DFT results

transition-state theory on r2SCAN-D4//PBE0-D3(BJ) run on gas-phase reaction GaMe2(NiPr2) → GaHMe2 + iPrN=CMe2 (remark: not checked against measurements) finished: decadic logarithm of k∞ in s⁻¹ at a temperature of 200 °C = -0.5, decadic logarithm of k∞ in s⁻¹ at a temperature of 300 °C = 1.9, decadic logarithm of k∞ in s⁻¹ at a temperature of 400 °C = 3.6
transition-state theory on ωB97M(2)//PBE0-D3(BJ) run on the gas-phase reaction SiH3(vinyl) → SiH4 + C2H2 (remark: not checked against measurements) finished: decadic logarithm of k∞ in s⁻¹ at a temperature of 200 °C = -30.0, decadic logarithm of k∞ in s⁻¹ at a temperature of 300 °C = -22.3, decadic logarithm of k∞ in s⁻¹ at a temperature of 400 °C = -16.9
transition-state theory on CCSD(T)//PBE0-D3(BJ) run on gas-phase reaction SnH3(OtBu) → SnH3(OH) + Me2C=CH2 (remark: not checked against measurements) finished: decadic logarithm of k∞ in s⁻¹ at a temperature of 200 °C = -13.6, decadic logarithm of k∞ in s⁻¹ at a temperature of 300 °C = -8.7, decadic logarithm of k∞ in s⁻¹ at a temperature of 400 °C = -5.3
transition-state theory on r2SCAN-D4//PBE0-D3(BJ) run on gas-phase reaction TaCl4(OEt) → TaHCl4 + MeCHO (remark: not checked against measurements; the saddle lies below the separated products) finished: decadic logarithm of k∞ in s⁻¹ at a temperature of 200 °C = -7.3, decadic logarithm of k∞ in s⁻¹ at a temperature of 300 °C = -3.7, decadic logarithm of k∞ in s⁻¹ at a temperature of 400 °C = -1.2
transition-state theory on CCSD(T)//PBE0-D3(BJ) run on gas-phase reaction GaEt3 → GaHEt2 + C2H4 (remark: not checked against measurements) finished: decadic logarithm of k∞ in s⁻¹ at a temperature of 200 °C = -3.3, decadic logarithm of k∞ in s⁻¹ at a temperature of 300 °C = -0.4, decadic logarithm of k∞ in s⁻¹ at a temperature of 400 °C = 1.6
transition-state theory on ωB97M-V//PBE0-D3(BJ) run on the gas-phase reaction Mo(O)HCl2 → MoOCl + HCl (remark: not checked against measurements; the saddle lies below the separated products; unsure, as CCSD(T) disagrees; the products need a change of spin) finished: decadic logarithm of k∞ in s⁻¹ at a temperature of 200 °C = -9.3, decadic logarithm of k∞ in s⁻¹ at a temperature of 300 °C = -5.2, decadic logarithm of k∞ in s⁻¹ at a temperature of 400 °C = -2.4
transition-state theory on ωB97M-V//PBE0-D3(BJ) run on gas-phase reaction Ga(iBu)3 → GaH(iBu)2 + Me2C=CH2 (remark: not checked against measurements) finished: decadic logarithm of k∞ in s⁻¹ at a temperature of 200 °C = -1.5, decadic logarithm of k∞ in s⁻¹ at a temperature of 300 °C = 1.2, decadic logarithm of k∞ in s⁻¹ at a temperature of 400 °C = 3.0
transition-state theory on CCSD(T)//PBE0-D3(BJ) run on gas-phase reaction BH2(OiPr) → BH3 + Me2CO (remark: not checked against measurements; the saddle lies below the separated products) finished: decadic logarithm of k∞ in s⁻¹ at a temperature of 200 °C = -7.4, decadic logarithm of k∞ in s⁻¹ at a temperature of 300 °C = -3.6, decadic logarithm of k∞ in s⁻¹ at a temperature of 400 °C = -1.0
transition-state theory on ωB97M(2)//PBE0-D3(BJ) run on gas-phase reaction SiF3(NiPr2) → SiHF3 + iPrN=CMe2 (remark: not checked against measurements) finished: decadic logarithm of k∞ in s⁻¹ at a temperature of 200 °C = -18.2, decadic logarithm of k∞ in s⁻¹ at a temperature of 300 °C = -12.7, decadic logarithm of k∞ in s⁻¹ at a temperature of 400 °C = -8.9
transition-state theory on PBE0-D3(BJ) run on gas-phase reaction Si(NEt2)(OMe)3 → Si(NHEt)(OMe)3 + C2H4 (remark: not checked against measurements) finished: decadic logarithm of k∞ in s⁻¹ at a temperature of 200 °C = -18.4, decadic logarithm of k∞ in s⁻¹ at a temperature of 300 °C = -12.9, decadic logarithm of k∞ in s⁻¹ at a temperature of 400 °C = -9.0
transition-state theory on r2SCAN-D4//PBE0-D3(BJ) run on gas-phase reaction TiCl3(NHEt) → TiHCl3 + HN=CHMe (remark: not checked against measurements; the saddle lies below the separated products) finished: decadic logarithm of k∞ in s⁻¹ at a temperature of 200 °C = -8.1, decadic logarithm of k∞ in s⁻¹ at a temperature of 300 °C = -4.4, decadic logarithm of k∞ in s⁻¹ at a temperature of 400 °C = -1.8
transition-state theory on PBE0-D3(BJ) run on gas-phase reaction TiCl3(NHEt) → TiCl3(NH2) + C2H4 (remark: not checked against measurements) finished: decadic logarithm of k∞ in s⁻¹ at a temperature of 200 °C = -19.4, decadic logarithm of k∞ in s⁻¹ at a temperature of 300 °C = -13.5, decadic logarithm of k∞ in s⁻¹ at a temperature of 400 °C = -9.4
transition-state theory on r2SCAN-D4//PBE0-D3(BJ) run on gas-phase reaction Hf(NMe2)3(NEt2) → Hf(NHEt)(NMe2)3 + C2H4 (remark: not checked against measurements) finished: decadic logarithm of k∞ in s⁻¹ at a temperature of 200 °C = -16.3, decadic logarithm of k∞ in s⁻¹ at a temperature of 300 °C = -11.1, decadic logarithm of k∞ in s⁻¹ at a temperature of 400 °C = -7.5
transition-state theory on PBE0-D3(BJ) run on gas-phase reaction GeH3(iBu) → GeH4 + Me2C=CH2 (remark: not checked against measurements) finished: decadic logarithm of k∞ in s⁻¹ at a temperature of 200 °C = -26.7, decadic logarithm of k∞ in s⁻¹ at a temperature of 300 °C = -19.7, decadic logarithm of k∞ in s⁻¹ at a temperature of 400 °C = -14.8
transition-state theory on CCSD(T)//PBE0-D3(BJ) run on gas-phase reaction Te(NiPr2)2 → Te(NHiPr)(NiPr2) + propene (remark: not checked against measurements) finished: decadic logarithm of k∞ in s⁻¹ at a temperature of 200 °C = -15.8, decadic logarithm of k∞ in s⁻¹ at a temperature of 300 °C = -10.7, decadic logarithm of k∞ in s⁻¹ at a temperature of 400 °C = -7.1
transition-state theory on PBE0-D3(BJ) run on gas-phase reaction HfCl3(NMe2) → HfHCl3 + MeN=CH2 (remark: not checked against measurements; the saddle lies below the separated products) finished: decadic logarithm of k∞ in s⁻¹ at a temperature of 200 °C = -8.5, decadic logarithm of k∞ in s⁻¹ at a temperature of 300 °C = -4.7, decadic logarithm of k∞ in s⁻¹ at a temperature of 400 °C = -2.0
transition-state theory on ωB97M(2)//PBE0-D3(BJ) run on gas-phase reaction GeMe3(OMe) → GeHMe3 + HCHO (remark: not checked against measurements) finished: decadic logarithm of k∞ in s⁻¹ at a temperature of 200 °C = -17.5, decadic logarithm of k∞ in s⁻¹ at a temperature of 300 °C = -12.2, decadic logarithm of k∞ in s⁻¹ at a temperature of 400 °C = -8.4
transition-state theory on ωB97M(2)//PBE0-D3(BJ) run on gas-phase reaction InMe2(NEtMe) → InHMe2 + MeN=CHMe (remark: not checked against measurements) finished: decadic logarithm of k∞ in s⁻¹ at a temperature of 200 °C = -2.3, decadic logarithm of k∞ in s⁻¹ at a temperature of 300 °C = 0.4, decadic logarithm of k∞ in s⁻¹ at a temperature of 400 °C = 2.3
transition-state theory on ωB97M-V//PBE0-D3(BJ) run on gas-phase reaction Ta(NtBu)Et3 → Ta(NtBu)HEt2 + C2H4 (remark: not checked against measurements; the saddle lies below the separated products) finished: decadic logarithm of k∞ in s⁻¹ at a temperature of 200 °C = -0.5, decadic logarithm of k∞ in s⁻¹ at a temperature of 300 °C = 1.8, decadic logarithm of k∞ in s⁻¹ at a temperature of 400 °C = 3.5
transition-state theory on CCSD(T)//PBE0-D3(BJ) run on gas-phase reaction GeH3(NMe2) → GeH2 + HNMe2 (remark: not checked against measurements) finished: decadic logarithm of k∞ in s⁻¹ at a temperature of 200 °C = -10.8, decadic logarithm of k∞ in s⁻¹ at a temperature of 300 °C = -6.6, decadic logarithm of k∞ in s⁻¹ at a temperature of 400 °C = -3.6
transition-state theory on ωB97M(2)//PBE0-D3(BJ) run on gas-phase reaction GeMe3(NiPr2) → GeMe3(NHiPr) + propene (remark: not checked against measurements) finished: decadic logarithm of k∞ in s⁻¹ at a temperature of 200 °C = -16.3, decadic logarithm of k∞ in s⁻¹ at a temperature of 300 °C = -11.2, decadic logarithm of k∞ in s⁻¹ at a temperature of 400 °C = -7.5
transition-state theory on CCSD(T)//PBE0-D3(BJ) run on gas-phase reaction TeHF → Te + HF (remark: not checked against measurements; the products need a change of spin) finished: decadic logarithm of k∞ in s⁻¹ at a temperature of 200 °C = -7.3, decadic logarithm of k∞ in s⁻¹ at a temperature of 300 °C = -3.7, decadic logarithm of k∞ in s⁻¹ at a temperature of 400 °C = -1.2
transition-state theory on PBE0-D3(BJ) run on gas-phase reaction Hf(NMe2)(OMe)3 → HfH(OMe)3 + MeN=CH2 (remark: not checked against measurements; the saddle lies below the separated products) finished: decadic logarithm of k∞ in s⁻¹ at a temperature of 200 °C = -7.9, decadic logarithm of k∞ in s⁻¹ at a temperature of 300 °C = -4.3, decadic logarithm of k∞ in s⁻¹ at a temperature of 400 °C = -1.8
transition-state theory on PBE0-D3(BJ) run on gas-phase reaction SiMe2(OMe)2 → SiHMe2(OMe) + HCHO (remark: not checked against measurements) finished: decadic logarithm of k∞ in s⁻¹ at a temperature of 200 °C = -19.3, decadic logarithm of k∞ in s⁻¹ at a temperature of 300 °C = -13.6, decadic logarithm of k∞ in s⁻¹ at a temperature of 400 °C = -9.7
transition-state theory on ωB97M-V//PBE0-D3(BJ) run on gas-phase reaction AsH2(NHMe) → AsH + MeNH2 (remark: not checked against measurements; the products need a change of spin) finished: decadic logarithm of k∞ in s⁻¹ at a temperature of 200 °C = -8.0, decadic logarithm of k∞ in s⁻¹ at a temperature of 300 °C = -4.3, decadic logarithm of k∞ in s⁻¹ at a temperature of 400 °C = -1.6
transition-state theory on CCSD(T)//PBE0-D3(BJ) run on gas-phase reaction Mg(NiPr2)2 → MgH(NiPr2) + iPrN=CMe2 (remark: not checked against measurements; the saddle lies below the separated products) finished: decadic logarithm of k∞ in s⁻¹ at a temperature of 200 °C = -0.7, decadic logarithm of k∞ in s⁻¹ at a temperature of 300 °C = 1.7, decadic logarithm of k∞ in s⁻¹ at a temperature of 400 °C = 3.5
transition-state theory on ωB97M-V run on gas-phase reaction W(NtBu)2(OtBu)2 → W(NtBu)2(OH)(OtBu) + Me2C=CH2 (remark: not checked against measurements) finished: decadic logarithm of k∞ in s⁻¹ at a temperature of 200 °C = -10.3, decadic logarithm of k∞ in s⁻¹ at a temperature of 300 °C = -6.0, decadic logarithm of k∞ in s⁻¹ at a temperature of 400 °C = -3.0
transition-state theory on PBE0-D3(BJ) run on gas-phase reaction TeH(iBu) → TeH2 + Me2C=CH2 (remark: not checked against measurements) finished: decadic logarithm of k∞ in s⁻¹ at a temperature of 200 °C = -7.8, decadic logarithm of k∞ in s⁻¹ at a temperature of 300 °C = -3.8, decadic logarithm of k∞ in s⁻¹ at a temperature of 400 °C = -1.0
transition-state theory on ωB97M(2)//PBE0-D3(BJ) run on gas-phase reaction AlHMe2 → AlMe + CH4 (remark: not checked against measurements) finished: decadic logarithm of k∞ in s⁻¹ at a temperature of 200 °C = -22.2, decadic logarithm of k∞ in s⁻¹ at a temperature of 300 °C = -15.9, decadic logarithm of k∞ in s⁻¹ at a temperature of 400 °C = -11.5
transition-state theory on CCSD(T)//PBE0-D3(BJ) run on gas-phase reaction ZnCl(O2CH) → ZnHCl + CO2 (remark: not checked against measurements) finished: decadic logarithm of k∞ in s⁻¹ at a temperature of 200 °C = -4.0, decadic logarithm of k∞ in s⁻¹ at a temperature of 300 °C = -0.9, decadic logarithm of k∞ in s⁻¹ at a temperature of 400 °C = 1.3
transition-state theory on PBE0-D3(BJ) run on the gas-phase reaction W(NEt2)6 → WH(NEt2)5 + EtN=CHMe (remark: not checked against measurements) finished: decadic logarithm of k∞ in s⁻¹ at a temperature of 200 °C = -12.0, decadic logarithm of k∞ in s⁻¹ at a temperature of 300 °C = -7.5, decadic logarithm of k∞ in s⁻¹ at a temperature of 400 °C = -4.4
transition-state theory on ωB97M(2)//PBE0-D3(BJ) run on gas-phase reaction Ga(nPr)3 → GaH(nPr)2 + propene (remark: not checked against measurements) finished: decadic logarithm of k∞ in s⁻¹ at a temperature of 200 °C = -1.9, decadic logarithm of k∞ in s⁻¹ at a temperature of 300 °C = 0.9, decadic logarithm of k∞ in s⁻¹ at a temperature of 400 °C = 2.8